Computed values

SnGeSSe, two-dimensional crystal, uniaxial strain of +2% parallel to the shortest primitive vector
functional: WC
calculated E_gap: 1.02 eV

tungsten trioxide (WO3) in P4/nmm, No. 129
functional: HSE06@PBE
calculated E_gap: 2.20 eV
experiment: WO3 (P21/c): band gap = 2.6 eV (bulk)

ScInN2 in P4/mmm, No. 123
functional: PBEsol
CBM effective mass: 0.12 mₑ

PdNiGe2 in P4mm, No. 99
functional: PBE
calculated E_gap: 0.00 eV

BiSb3Se4Te2 in Pm, No. 6
functional: PBE+D3(BJ)
remark: doubtful: the gap is so narrow that the bands may be inverted
directionally averaged hole effective mass (harmonic mean): 0.113 mₑ

LuInTa2O8 in P2, No. 3, +3% biaxial strain in (001), no Poisson relaxation
functional: LDA
CBM effective mass: 2.08 mₑ

WMoO6 in Pm, No. 6, +2.4% uniaxial deformation along [010], cell otherwise fixed
functional: rVV10
frequency of the lowest Γ-point optical mode (negative values denote imaginary frequencies): 79.68 cm⁻¹

wurtzite boron arsenide, +1% isotropic strain within the (0001) plane
functional: PBE
energy relative to the unstrained structure: 3.065 meV per atom
half-trace of the in-plane stress tensor (compression negative): 3.502 GPa

Sb2S2Te in I4/mmm, No. 139, external pressure of 4 GPa
functional: PET-OMat-S (machine-learned potential)
average volume per atom: 24.2 Å3/atom

Si2Bi2O in I4/mmm, at 1 GPa
functional: PBE
average DOS within approximately ±0.2 eV of the Fermi level: 0.357 states/eV per atom

PdNi9Al2 in P4/mmm, No. 123, -1% isotropic strain within the (001) plane
functional: PBE
calculated E_gap: 0.00 eV

La2NiMnS6 in Fm-3m
functional: PET-OMat-S (machine-learned potential)
average volume per atom: 19.4 Å3/atom

Al4TeSe2S in P3m1, No. 156
functional: PET-MAD-S 1.6+D3(BJ) (machine-learned potential)
elastic tensor component C44: 8.53 GPa
Poisson's ratio (Hill): 0.250

KSb2 in C2/m
functional: r2SCAN
average nearest-neighbor distance at the 9-coordinate K site: 3.805 Å

Cd2ZnTe3 in P3m1, No. 156, ordering with P3m1 symmetry, 17% of pairs unlike
functional: HSE06@PBE
calculated E_gap: 1.31 eV

V6AlSb in P-6m2, No. 187, external pressure of 7.5 GPa
functional: PBEsol
average volume per atom: 13.7 Å3/atom

BaSrV2O6 in P-6m2, No. 187
functional: PET-OMat-S (machine-learned potential)
frequency of the lowest Γ-point optical mode (negative values denote imaginary frequencies): -97.59 cm⁻¹

Pb2ZrSnO6 in I4mm, No. 107
functional: LDA
average volume per atom: 13.6 Å3/atom

germanium diselenide (GeSe2) in P-3m1, No. 164
functional: vdW-DF-cx
bulk elastic modulus: 44 GPa

In3PAs2 in Imm2, No. 44
functional: PET-OMAD-S (machine-learned potential)
E_form: -0.20 eV atom⁻¹

Hf3Nb2C5 in R-3m, No. 166, +0.8% isotropic strain within the (0001) plane
functional: MACE-MPA-0 (machine-learned potential)
average volume per atom: 12.2 Å3/atom

Ti2Ni2InP in R3m, on the lattice of Ti2Ni2AlP
functional: HSEsol
calculated minimum direct band gap: 0.418 eV

CuCdSnO3 in P4mm, No. 99
functional: SevenNet-l3i5 (machine-learned potential)
remark: doubtful: it includes the strain energy of another functional's geometry
E_form: -0.78 eV atom⁻¹

GaAlNSb in R3m, No. 160
functional: LDA
average volume per atom: 17.7 Å3/atom